{"compound": "monoclinic MgHg3S4", "space_group": "No. 12", "method": "evGW0@r²SCAN", "theoretical band gap [eV]": 1.5}
{"compound": "tetragonal Co4Ga3Sn", "space_group": "No. 123", "method": "DFT-r2SCAN", "mean atomic volume [Å³ per atom]": 12}
{"compound": "tetragonal RuNi2Pt2Pd", "space_group": "No. 123", "system": "biaxially strained by +2% in the (001) plane, cell otherwise fixed", "method": "WC", "DOS within ~0.2 eV of E_F [states/eV per atom]": 1.596, "electron spin polarization in an energy window around E_F [%]": -40.96, "highest spin moment of any atom [μB]": 0.605}
{"compound": "monoclinic Cs2Hg2Te3", "space_group": "No. 12", "method": "DFT-HSE06", "theoretical smallest direct gap [eV]": 0.967}